Q: What does r2SCAN+rVV10 with HSE06 band edges give for a Se-on-Cd antisite (Se_Cd) in Cd3ZnSe4 in P-43m (remark: further charges may be stable)?
A: The zero phonon line (electron capture at charge +1) is 1.19 eV, the relaxation energy (electron capture at charge +1) is 0.54 eV, the mean phonon energy (electron capture at charge +1) is 18 meV, the classical barrier to nonradiative capture (electron capture at charge +1) is 0.19 eV, the emission peak if radiative (electron capture at charge +1) is 0.65 eV and the emission width at 300 K (electron capture at charge +1) is 0.40 eV.

Task: estimate the r2SCAN+rVV10 with HSE06 band edges result for Li replacing Mg (Li_Mg) in magnesium tellurite molybdate (MgMoTeO6) in P2_12_12 (growth conditions giving the lowest defect formation energy) (remark: further charges may be stable).
Answer: formation energy with Fermi level at valence band top (charge -1) 2.56 eV

Task: estimate the r2SCAN with HSE06 band edges result for an Al-on-Ga antisite (Al_Ga) in GaAlN2 in P3m1 (growth conditions giving the lowest defect formation energy).
Answer: formation energy with Fermi level at valence band top (charge 0) -0.10 eV

Q: What does r2SCAN give for Ba3Ti2S7(001) surface in I4/mmm (S-terminated, with Ba beneath)?
A: The surface energy is 0.32 J/m2.